Q: What does HSE06 give for Ti4ZrSiN2 in P-6m2?
A: The calculated Eg is 0.00 eV.